r²SCAN gives La6P4TeSe (C2/m) a density of states within about 0.4 eV of the Fermi level of 0.337 states/eV per atom, a highest zone-centre vibration of the computed cell of 261.4 cm⁻¹ and an energy of mixing from La3P2Te and La3P2Se in the Immm structure of 2.267 meV/atom.
r²SCAN gives Ti3MoGa2 (P2/m) a density of states within about 0.4 eV of the Fermi level of 0.506 states/eV per atom.
optB88-vdW predicts that Nb4Co3Ir5 (P2/m) has a density of states within about 0.4 eV of the Fermi level of 1.348 states/eV per atom, a spin polarisation near the Fermi level of -4.47 % and a largest spin moment on one atom of 0.346 μB.
AM05 gives V3Zn6AlGa2 (C2/m) a density of states within about 0.4 eV of the Fermi level of 0.427 states/eV per atom.
GGA-PBEsol gives Ta5NbN6 (Imm2) a density of states within about 0.4 eV of the Fermi level of 0.129 states/eV per atom, a shear modulus (Hill average) of 193.3 GPa, a Young's modulus (Hill average) of 484.7 GPa, a Poisson's ratio (Hill average) of 0.253, a longitudinal speed of sound in a polycrystal of 6.621 km/s and a transverse speed of sound in a polycrystal of 3.805 km/s.
GGA-PBEsol gives NiPt5Cu4Ga2 (C2/m) a density of states within about 0.4 eV of the Fermi level of 0.473 states/eV per atom, a shear modulus (Hill average) of 72.84 GPa, a Young's modulus (Hill average) of 196.4 GPa, a highest zone-centre vibration of the computed cell of 242.3 cm⁻¹, an energy of mixing from Ni3Cu2Ga and Pt3Cu2Ga in the Cmmm structure of -1.064 meV/atom and a Poisson's ratio (Hill average) of 0.349.
WC predicts that Fe3N2 (I4/mmm) (-0.75% uniaxial deformation along [100]) (remark: not the ground state) has a density of states within about 0.4 eV of the Fermi level of 1.177 states/eV per atom and a largest spin moment on one atom of 2.346 μB.
vdW-DF2 predicts that ZrSnSe4 (P-1) has a density of states within about 0.4 eV of the Fermi level of 0.490 states/eV per atom.